[r²SCANh] double perovskite Sr2AlNbO6: calculated band gap Eg = 4.37 eV
[HSE06 hybrid DFT] BiSb3Te3 (#160): calculated band gap Eg = 0.00 eV
[r²SCAN+rVV10] In3AsSe3 (#160): calculated band gap Eg = 0.00 eV
[PBE0] monoclinic HfO2 (#14): calculated band gap Eg = 6.48 eV; vs lab value: band gap 5.7 eV (monoclinic)